Calculated properties

With r²SCAN, we obtain for an Al–F defect pair (Al_Ge–F_i) in Ge (at the measured lattice, charge 0, atom: Ge with 1 Al at 2.42 Å and 3 Ge at 2.43 to 2.44 Å, 2.4 Å from the defect) a Bader charge of Ge (ground state) of -0.53 e and a change in the Bader charge of Ge (from the perfect crystal) of -0.53 e.